compound & theory & E − E(Cmmm, form 1) [meV per atom] \\
\hline
2H delafossite CuGaO$_{2}$ & DFT-PBE & -210.5 \\